Computed values

Calculations on the (110) surface of VMo (Fd-3m) (4.3 Å film) with DFT-r2SCAN yield a surface energy of 2.96 J/m².
With DFT-r2SCAN, we obtain for Ti3Rh2Cu2Al (Pmm2) a lattice constant a of 4.309 Å, a lattice constant b of 4.390 Å, a lattice constant c of 6.155 Å, a density of 7.179 g/cm³, a mean distance to the nearest neighbour of 2.500 Å and a mean distance from Ti to its 4 nearest neighbours of 2.567 Å.
Calculations on CaYIrZn (C2) with HSEsol+SOC yield a calculated band gap of 0.00 eV.
Calculations on Al(Ni) in PdNi₂Se₂ (C2/m, #12) (1 in 16) with DFT-r2SCAN yield a substitution energy of -0.95 eV.
Calculations on Liᵢ⁰ in Rb₃As₂ (C2/c, #15) (30-atom cell) with DFT-HSE06 yield a density of states within about 0.4 eV of the Fermi level of 0.647 states/eV per atom.
Calculations on the (100) surface of WCoPt2 (I4/mmm) (7.5 Å film) with DFT-PBEsol yield a magnetic moment of 0.28 μB per atom.
Calculations on the (101) surface of PtAu4 (I4/m) (10.3 Å film) with AM05 yield a density of states within about 0.2 eV of the Fermi level of 0.329 states/eV per atom.
Calculations on Ni(Ga) in wurtz-stannite AgCd₂GaS₄ (1 in 4) with N12 (remark: doubtful: it includes the strain energy of another functional's geometry) yield a substitution energy of 2.70 eV.
Calculations on CoAgCu2 (R3m) with PET-OMat-S (machine-learned potential) yield a bulk modulus of 132 GPa.
With PET-OMAD-S (machine-learned potential), we obtain for Pt(Ag) (next to 10 Ag and 2 Ni) in NiAg₈ (I4/mmm, #139) (1 in 24) a substitution energy of -0.10 eV.
Calculations on Lu substituting for In (site 1 of 2) in bixbyite In2O3 (Ia-3) (1 in 16) with SevenNet-l3i5 (machine-learned potential) yield a substitution energy of -5.08 eV.
With DFT-r2SCAN, we obtain for V(P)⁰ (site 1 of 2) in In₅N₃P₂ (R3m, #160) (30-atom cell, from the pure elements) a formation energy of 0.72 eV.
With DFT-HSE06, we obtain for Au(In) in InP (1 in 16) a calculated widest gap near the Fermi level of 0.926 eV and a calculated gap between filled and empty levels of 0.000 eV. In the lab, undoped InP (zincblende, F-43m) shows a band gap of 1.34 eV (300 K, direct).
With DFT-HSE06, we obtain for V(Rb)⁰ in RbMg₄Sb₃ (P4/mmm, #123) (32-atom cell) a calculated widest gap near the Fermi level of 1.378 eV and a calculated gap between filled and empty levels of 0.000 eV.
Calculations on a (100)-oriented surface of V₃Rh₇ (C2/m, #12) (13.3 Å film) with r2SCAN+rVV10 yield a work function of 4.35 eV.
With DFT-HSE06, we obtain for N(O) (site 2 of 3) in Sr₃Cu₂O₅ (Immm, #71) (1 in 25) a density of states within about 0.4 eV of the Fermi level of 0.126 states/eV per atom.